At the ωB97M-V/SMD//B3LYP-D4 level, the fourth transition state in the aqueous cleavage of the Si-O bond of Si(OH)F2-OSiH3 (a cluster model of SiO2) by NH3 (3 further explicit waters, etchant at 1 mol/L, associative path; at this point: Si-O breaks) shows a WBI of the Si–O bond to the leaving group of 0.09, an intrinsic atomic orbital partial charge on the central silicon atom of 1.94 e and an IAO charge q(O) of the leaving atom of -0.90 e.
At the ωB97M-V/SMD//B3LYP-D4 level, the second transition state in the aqueous cleavage of the Si-O bond of SiF3-OSiH3 (a cluster model of SiO2) by water (helped by NH4⁺) (3 further explicit waters, etchant at 1 mol/L, associative path; at this point: H transfer) shows a WBI of the Si–O bond to the leaving group of 0.70, an intrinsic atomic orbital partial charge on the central silicon atom of 2.02 e and an IAO charge q(O) of the leaving atom of -1.03 e.